{"formula": "potassium nonachlorodimolybdate(III)", "sg": "P6₃/mmc", "case": "+2.4% isotropic strain within the (0001) plane", "xc": "MACE-MPA-0+D3(BJ) (machine-learned potential)", "energy difference ΔE with respect to the unstrained lattice [meV atom⁻¹]": 3.354, "average in-plane stress (tensile positive) [GPa]": 0.797}
{"formula": "WTeS₆", "sg": "R-3", "xc": "GGA-PBE", "atomic volume [Å³ per atom]": 22}
{"formula": "Hf2S2SeTe", "sg": "P3m1", "xc": "rev-vdW-DF2", "density of electronic states g(E) within roughly 0.2 eV on either side of the Fermi level [states/eV per atom]": 0.350}
{"formula": "In₂GaAlSe₆", "sg": "R3", "xc": "r²SCAN", "E_form [eV per atom]": -0.7}